Simulation summary

According to HSE06-D3(BJ)//r²SCAN+rVV10, the etch step (*Si)SiF3 → *SiF + SiF2(g) (SiF2 leaving) on Si(111) with one H on each top Si atom (1.15 nm² supercell) (remark: not checked against measurements) has a reaction energy with the adsorbed products as the final state of 2.06 eV.
According to r²SCAN+rVV10//rev-vdW-DF2, CHCHCHCH* → CHCHCHC* + H* on the Si-terminated tetragonal MoSi2(112) surface (remark: not checked against measurements) has a reaction energy for separately adsorbed reactants and products of -0.37 eV.